Calculated properties

| compound | symmetry | method | result |
|---|---|---|---|
| HfRuZn11 | C2/m | DFT (r2SCAN) | (ρλ)_max (worst transport axis) 19.6 ×10⁻¹⁶ Ω m² |
| tetragonal CeNi2Sn2 | P4/nmm | DFT (r2SCAN) | (ρλ)_max (worst transport axis) 20.3 ×10⁻¹⁶ Ω m² |
| rhombohedral Bi2ZnRhO6 | R3 | DFT (r2SCAN) | (ρλ)_max (worst transport axis) 132 ×10⁻¹⁶ Ω m²; spin polarization P of the electric current -98 % |
| orthorhombic Ca4Pt3Cu | Pmm2 | DFT (r2SCAN) | (ρλ)_max (worst transport axis) 44.0 ×10⁻¹⁶ Ω m² |
| tetragonal Sr2Rh3CuAs4 | P-4m2 | DFT (r2SCAN) | (ρλ)_max (worst transport axis) 30.0 ×10⁻¹⁶ Ω m² |
| tetragonal LaRhPtAs2 | P4/nmm | DFT (r2SCAN) | (ρλ)_max (worst transport axis) 49.9 ×10⁻¹⁶ Ω m² |
| TiPd2Au | P4/mmm | DFT (r2SCAN) | (ρλ)_max (worst transport axis) 16.8 ×10⁻¹⁶ Ω m² |
| orthorhombic Cr5Rh6Sn | Immm | DFT (r2SCAN) | (ρλ)_max (worst transport axis) 18.0 ×10⁻¹⁶ Ω m² |
| tetragonal Mg4ZrPt15 | P4/mmm | DFT (r2SCAN) | (ρλ)_max (worst transport axis) 17.1 ×10⁻¹⁶ Ω m² |
| monoclinic Nb6CP2 | C2/m | DFT (r2SCAN) | (ρλ)_max (worst transport axis) 19.2 ×10⁻¹⁶ Ω m² |
| hexagonal Ca6PtAs2 | P-62m | r2SCAN+rVV10 | (ρλ)_max (worst transport axis) 130 ×10⁻¹⁶ Ω m²; spin polarization P of the electric current 16 % |
| rhombohedral YScMg2Ag4 | R-3m | DFT (r2SCAN) | (ρλ)_max (worst transport axis) 13.0 ×10⁻¹⁶ Ω m² |
| PdAgZn14 | P4/mmm | DFT (r2SCAN) | (ρλ)_max (worst transport axis) 10.8 ×10⁻¹⁶ Ω m² |
| La4Co3Cu | Pmm2 | DFT (r2SCAN) | (ρλ)_max (worst transport axis) 43.5 ×10⁻¹⁶ Ω m² |
| orthorhombic PdPt5Sb2 | Pbam | DFT (r2SCAN) | (ρλ)_max (worst transport axis) 20.8 ×10⁻¹⁶ Ω m² |
| rhombohedral La2Ir3Al | R-3m | DFT (r2SCAN) | (ρλ)_max (worst transport axis) 21.5 ×10⁻¹⁶ Ω m² |